First-principles data

cubic perovskite KPaO₃, compare: elements by DFT-PBEsol => PBEsol equilibrium volume 16.33 Å³/atom, formation energy calculated with the PBEsol functional -3.155 eV/atom
hexagonal Th₂TcAl₃ in P6₃/mmc, No. 194, compare: mixture by DFT-PBEsol => PBEsol equilibrium volume 20.03 Å³/atom, formation energy calculated with the PBEsol functional -0.425 eV/atom
tetragonal Th₂GeN₂ in I4/mmm, No. 139, compare: mixture by DFT-PBEsol => PBEsol equilibrium volume 20.67 Å³/atom, formation energy calculated with the PBEsol functional -1.300 eV/atom, largest magnetic moment on any atom in GGA-PBEsol 0.00 μB
monoclinic Zr₂Ta₃Ge₄ in P2₁/c, No. 14, compare: elements by DFT-PBEsol => PBEsol equilibrium volume 17.08 Å³/atom, formation energy calculated with the PBEsol functional -0.700 eV/atom